Cu₂CdSiS₄ (Pc)
functional: DFT (PBEsol)
lowest zone-center optical phonon frequency (negative if imaginary): 53.36 cm-1

Mo₂RhIr (Pmmm)
functional: HSE06 hybrid DFT
remark: doubtful: it includes the strain energy of another functional's geometry
enthalpy of formation: -0.29 eV/atom

TaNbCN (P6₃mc)
functional: AM05
mean density of states in a window of roughly ±0.2 eV centred on EF: 0.306 states/eV per atom

rhombohedral LaFeO₃ (R3̄c), -2.4% biaxial strain parallel to (0001)
functional: vdW-DF-C09
net spin moment: 0.64 μB per atom
expt.: unstrained LaFeO3 (orthorhombic perovskite, Pnma): saturation moment per atom 0.0088 μB (single crystal, in a saturating field, weak ferromagnetic moment of canted antiferromagnet, bulk)